DFT results

formula  space group  system  functional  remark  result
orthorhombic Ir5Ti6W  Cmmm  (0 1 0) surface, 19.3 Å film  r2SCAN+D3(BJ)-ATM+SOC  -  average DOS within approximately ±0.2 eV of the Fermi level 0.569 states/eV per atom
cubic Cs2IrF6 (cesium hexafluoroiridate(IV))  Fm-3m  neutral iridium vacancy defect (VIr), 36-atom cell, from the pure elements  DFT-r2SCAN  doubtful: the reference from which the result counts may be unsound  formation enthalpy 8.49 eV
Ta14AuS2  R-3  -  DFT-r2SCAN  -  a 7.438 Å; c-axis lattice parameter 18.39 Å
monoclinic As3Cd2SbSn2  C2  neutral tin vacancy defect (VSn), 32-atom cell  HISS  -  theoretical width of the largest electronic gap close to EF 0.540 eV; theoretical E_gap (HOMO-LUMO) 0.540 eV